1. Ir1 Sn4 (No. 12), V_Sn^0 defect, 30-atom cell, Ir-rich: vdW-DF-cx (remark: doubtful: it includes the strain energy of another functional's geometry) E_form 1.52 eV
2. Ag5 Ga6 Mg1 (No. 12), (010) surface plane, 13.2 Å film: PBEsol density of states within about 0.2 eV of the Fermi energy 0.373 states/eV per atom